Computed values

[As(C2H4NO2)(OH)3]⁻ in aqueous solution, seesaw, singlet, ligand bound by 1 amine N; ligand, in any protonation state: glycinate | ωB97M-V/SMD//B3LYP-D4 with no outer waters | q_IAO(As): 1.31 e | IAO partial charge summed over the glycinate ligand: -0.80 e | average IAO charge per hydroxide ligand: -0.50 e | net atomic charge of the most positive H from IAO population analysis: 0.395 e